First-principles data

r2SCAN + SOC run on CsLuW2O8 (P2/c), holes (remark: The holes are so heavy that they may hop rather than move in bands, which the calculation assumes) finished: (S²σ/τ)_max at T = 300 K = 5.1 ×10¹⁰ W/(m K² s), (S²σ/τ)_max at T = 600 K = 6.9 ×10¹⁰ W/(m K² s), (S²σ/τ)_max at T = 900 K = 6.6 ×10¹⁰ W/(m K² s)
HSE06 + SOC run on SrBi2O6 (P63/mcm, No. 193), n-type carriers finished: (S²σ/τ)_max at T = 300 K = 2.6 ×10¹⁰ W/(m K² s), (S²σ/τ)_max at T = 600 K = 7.4 ×10¹⁰ W/(m K² s), (S²σ/τ)_max at T = 900 K = 14 ×10¹⁰ W/(m K² s)
HSE06 + SOC run on Cu2CrS4 (I-42m, No. 121), holes in the valence band finished: (S²σ/τ)_max at T = 300 K = 12 ×10¹⁰ W/(m K² s), (S²σ/τ)_max at T = 600 K = 31 ×10¹⁰ W/(m K² s), (S²σ/τ)_max at T = 900 K = 52 ×10¹⁰ W/(m K² s)
HSE06 + SOC run on ordered Cd0.5Zn0.5Se (P-4m2, No. 115), n-type carriers finished: (S²σ/τ)_max at T = 300 K = 1.4 ×10¹⁰ W/(m K² s), (S²σ/τ)_max at T = 600 K = 3.9 ×10¹⁰ W/(m K² s), (S²σ/τ)_max at T = 900 K = 6.9 ×10¹⁰ W/(m K² s)
HSE06 + SOC run on Ca3TeS2 (P-3m1, No. 164), holes in the valence band finished: (S²σ/τ)_max at T = 300 K = 4.4 ×10¹⁰ W/(m K² s), (S²σ/τ)_max at T = 600 K = 8.6 ×10¹⁰ W/(m K² s), (S²σ/τ)_max at T = 900 K = 12 ×10¹⁰ W/(m K² s)
HSE06 + SOC run on K3PtH5 (P4/mbm, No. 127), holes in the valence band finished: (S²σ/τ)_max at T = 300 K = 4.6 ×10¹⁰ W/(m K² s), (S²σ/τ)_max at T = 600 K = 8.5 ×10¹⁰ W/(m K² s), (S²σ/τ)_max at T = 900 K = 12 ×10¹⁰ W/(m K² s)
r2SCAN + SOC run on LiMgPdSn-type TiFeCoAl, holes in the valence band (remark: The undoped crystal's own electrons and holes change the coefficient by 10 μV/K or more up to 10¹⁹ per cm³ at 600 K and up to 10²⁰ at 900 K, and the second set's often at heavier doping and lower temperature too. Those values hang on the gap, and on giving electrons and holes the same relaxation time. HSE06 gives these bands a gap of 1.43 eV) finished: (S²σ/τ)_max at T = 300 K = 10 ×10¹⁰ W/(m K² s), (S²σ/τ)_max at T = 600 K = 25 ×10¹⁰ W/(m K² s), (S²σ/τ)_max at T = 900 K = 52 ×10¹⁰ W/(m K² s)
HSE06 + SOC run on Li3PS4 (Pmn21), electrons finished: (S²σ/τ)_max at T = 300 K = 15 ×10¹⁰ W/(m K² s), (S²σ/τ)_max at T = 600 K = 31 ×10¹⁰ W/(m K² s), (S²σ/τ)_max at T = 900 K = 42 ×10¹⁰ W/(m K² s)
r2SCAN + SOC run on CsCl-type barium telluride, n-type carriers (remark: The undoped crystal's own electrons and holes change the coefficient by 10 μV/K or more up to 10¹⁸ per cm³ at 900 K, and the second set's often at heavier doping and lower temperature too. Those values hang on the gap, and on giving electrons and holes the same relaxation time. r2SCAN usually makes a gap too narrow. HSE06 gives these bands a gap of 1.42 eV) finished: (S²σ/τ)_max at T = 300 K = 7.1 ×10¹⁰ W/(m K² s), (S²σ/τ)_max at T = 600 K = 25 ×10¹⁰ W/(m K² s), (S²σ/τ)_max at T = 900 K = 51 ×10¹⁰ W/(m K² s)
HSE06 + SOC run on Sr4Al6O12Se (I-43m, No. 217), holes in the valence band (remark: The holes are so heavy that they may hop rather than move in bands, which the calculation assumes) finished: (S²σ/τ)_max at T = 300 K = 2.3 ×10¹⁰ W/(m K² s), (S²σ/τ)_max at T = 600 K = 1.3 ×10¹⁰ W/(m K² s), (S²σ/τ)_max at T = 900 K = 0.91 ×10¹⁰ W/(m K² s)
HSE06 + SOC run on InPSe3S (P1, No. 1), n-type carriers finished: peak thermoelectric power factor per relaxation time at 300 K for a thermopower magnitude of 100 μV/K or more = 4.3 ×10¹⁰ W/(m K² s), peak thermoelectric power factor per relaxation time at 600 K for a thermopower magnitude of 100 μV/K or more = 16 ×10¹⁰ W/(m K² s)
r2SCAN + SOC run on SrAg6F8 (R-3, No. 148), n-type carriers (remark: The undoped crystal's own electrons and holes change the coefficient by 10 μV/K or more up to 10¹⁸ per cm³ at 900 K, and the second set's often at heavier doping and lower temperature too. Those values hang on the gap, and on giving electrons and holes the same relaxation time. r2SCAN usually makes a gap too narrow. HSE06 gives these bands a gap of 2.39 eV) finished: (S²σ/τ)_max at T = 300 K = 3.2 ×10¹⁰ W/(m K² s), (S²σ/τ)_max at T = 600 K = 8.9 ×10¹⁰ W/(m K² s), (S²σ/τ)_max at T = 900 K = 16 ×10¹⁰ W/(m K² s)
HSE06 + SOC run on As2S5 (arsenic pentasulfide) (Fdd2, No. 43), holes in the valence band finished: (S²σ/τ)_max at T = 300 K = 12 ×10¹⁰ W/(m K² s), (S²σ/τ)_max at T = 600 K = 20 ×10¹⁰ W/(m K² s), (S²σ/τ)_max at T = 900 K = 23 ×10¹⁰ W/(m K² s)
HSE06 + SOC run on LiLa2VO6 (P-1, No. 2), holes in the valence band finished: (S²σ/τ)_max at T = 300 K = 21 ×10¹⁰ W/(m K² s), (S²σ/τ)_max at T = 600 K = 33 ×10¹⁰ W/(m K² s), (S²σ/τ)_max at T = 900 K = 35 ×10¹⁰ W/(m K² s)
HSE06 + SOC run on Ba2Ca2Sb2S (I4/mmm, No. 139), holes in the valence band finished: (S²σ/τ)_max at T = 300 K = 5.8 ×10¹⁰ W/(m K² s), (S²σ/τ)_max at T = 600 K = 14 ×10¹⁰ W/(m K² s), (S²σ/τ)_max at T = 900 K = 21 ×10¹⁰ W/(m K² s)
r2SCAN + SOC run on Sr6TiO8 (Fm-3m, No. 225), holes in the valence band finished: (S²σ/τ)_max at T = 300 K = 35 ×10¹⁰ W/(m K² s), (S²σ/τ)_max at T = 600 K = 50 ×10¹⁰ W/(m K² s), (S²σ/τ)_max at T = 900 K = 51 ×10¹⁰ W/(m K² s)
r2SCAN + SOC run on SNAS (Sr3Al3NbSi2O14), n-type carriers (remark: The electrons are so heavy that they may hop rather than move in bands, which the calculation assumes) finished: (S²σ/τ)_max at T = 300 K = 14 ×10¹⁰ W/(m K² s), (S²σ/τ)_max at T = 600 K = 12 ×10¹⁰ W/(m K² s), (S²σ/τ)_max at T = 900 K = 9.6 ×10¹⁰ W/(m K² s)
HSE06 + SOC run on Cs(NH3)NH2 (Pnma), electrons finished: (S²σ/τ)_max at T = 300 K = 2.7 ×10¹⁰ W/(m K² s), (S²σ/τ)_max at T = 600 K = 7.4 ×10¹⁰ W/(m K² s), (S²σ/τ)_max at T = 900 K = 14 ×10¹⁰ W/(m K² s)
HSE06 + SOC run on NbFeSb (F-43m), electrons finished: (S²σ/τ)_max at T = 300 K = 7.7 ×10¹⁰ W/(m K² s), (S²σ/τ)_max at T = 600 K = 21 ×10¹⁰ W/(m K² s), (S²σ/τ)_max at T = 900 K = 42 ×10¹⁰ W/(m K² s)
HSE06 + SOC run on BiInF6 (R-3, No. 148), n-type carriers finished: (S²σ/τ)_max at T = 300 K = 16 ×10¹⁰ W/(m K² s), (S²σ/τ)_max at T = 600 K = 33 ×10¹⁰ W/(m K² s), (S²σ/τ)_max at T = 900 K = 38 ×10¹⁰ W/(m K² s)
r2SCAN + SOC run on CaSeO3 (P21/c), holes finished: (S²σ/τ)_max at T = 300 K = 18 ×10¹⁰ W/(m K² s), (S²σ/τ)_max at T = 600 K = 26 ×10¹⁰ W/(m K² s), (S²σ/τ)_max at T = 900 K = 27 ×10¹⁰ W/(m K² s)
r2SCAN + SOC run on BaVN2 (Cmce, No. 64), n-type carriers (remark: The undoped crystal's own electrons and holes change the coefficient by 10 μV/K or more up to 10¹⁸ per cm³ at 300 K, up to 10²⁰ at 600 K and up to 10²¹ at 900 K, and the second set's often at heavier doping and lower temperature too. Those values hang on the gap, and on giving electrons and holes the same relaxation time. r2SCAN usually makes a gap too narrow) finished: (S²σ/τ)_max at T = 300 K = 23 ×10¹⁰ W/(m K² s), (S²σ/τ)_max at T = 600 K = 35 ×10¹⁰ W/(m K² s), (S²σ/τ)_max at T = 900 K = 35 ×10¹⁰ W/(m K² s)
HSE06 + SOC run on Ca3Al2N4 (C2/c, No. 15), holes in the valence band finished: (S²σ/τ)_max at T = 300 K = 9.0 ×10¹⁰ W/(m K² s), (S²σ/τ)_max at T = 600 K = 20 ×10¹⁰ W/(m K² s), (S²σ/τ)_max at T = 900 K = 30 ×10¹⁰ W/(m K² s)
r2SCAN + SOC run on Cu2CdO4 (I41/amd), holes (remark: The undoped crystal's own electrons and holes change the coefficient by 10 μV/K or more up to 10¹⁹ per cm³ at 600 K and up to 10²⁰ at 900 K, and the second set's often at heavier doping and lower temperature too. Those values, of which some even have their sign reversed, hang on the gap, and on giving electrons and holes the same relaxation time. r2SCAN usually makes a gap too narrow. HSE06 gives these bands a gap of 2.40 eV) finished: (S²σ/τ)_max at T = 300 K = 29 ×10¹⁰ W/(m K² s), (S²σ/τ)_max at T = 600 K = 47 ×10¹⁰ W/(m K² s), (S²σ/τ)_max at T = 900 K = 52 ×10¹⁰ W/(m K² s)